Compound & Space group & Case & Theory & Result \\
\hline
barium vanadium phosphide BaVP & P4/nmm & - & r2SCAN+rVV10 & nearest-neighbour V–P distance 2.44 Å; nearest-neighbour Ba–P distance 3.21 Å \\
hafnium(IV) oxide & Pca2$_1$ & strontium substituting for hafnium neighboring scandium substituting for hafnium & HSE06 & metastable (-1/-2) thermodynamic transition level above the valence band edge 1.75 eV; metastable (-1/-2) thermodynamic transition level below the conduction band edge 4.33 eV; metastable (-2/-3) thermodynamic transition level above the valence band edge 1.48 eV; metastable (-2/-3) thermodynamic transition level below the conduction band edge 4.61 eV \\
Ti$_6$Ir$_7$Al$_{16}$ intermetallic & Fm-3m & (100) facet, terminated by 4 Al, with Ti beneath and, on the other side, terminated by 4 Al, with Ti$_4$Ir$_3$ beneath & r2SCAN & surface energy γ̄ (mean of top and bottom surfaces) 2.09 J/m2; mean direction-averaged surface stress (tensile positive) 1.3 N/m \\
MgCaBaAsP & Cmc2$_1$ & lithium substituting for magnesium & DD-RSH-CAM & (0/-1) thermodynamic transition level above the valence band edge 0.02 eV; (0/-1) thermodynamic transition level below the conduction band edge 1.44 eV \\
barium gallium nitride Ba$_3$Ga$_3$N$_5$ & C2/c & (001) facet, terminated by a half layer of Ba, with N beneath, from the bulk band edges & HSE06 & ionization potential (IP) 2.50 eV \\
Y3BiO3 & C2/m & O on Bi's site & r2SCAN with HSE06 band edges & ZPL energy for hole capture by the -1 charge state 0.41 eV; reorganisation energy λ for hole capture by a centre of charge -1 0.33 eV; average phonon energy for hole capture in charge state -1 39 meV; lower-bound Huang-Rhys factor for capture of a hole by the defect with charge -1 8.3; classical activation energy for non-radiative capture of a hole by the defect with charge -1 0.00 eV \\
Sr$_6$Mg$_{23}$ intermetallic & Fm-3m & (100) facet, Sr$_4$Mg$_3$-terminated, with 4 Mg beneath & r2SCAN & work function 2.81 eV \\
rhombohedral lanthanum aluminium oxide & R-3c & lanthanum-site vacancy neighboring magnesium substituting for aluminum & PBE0 & binding energy (energy cost of separating the pair) for Mg$_{Al}^{-1}$ + V$_{La}^{-2}$ -> (Mg$_{Al}$–V$_{La}$)$^{-3}$ -0.04 eV; binding energy (energy cost of separating the pair) for Mg$_{Al}^{-1}$ + V$_{La}^{-3}$ -> (Mg$_{Al}$–V$_{La}$)$^{-4}$ -0.36 eV \\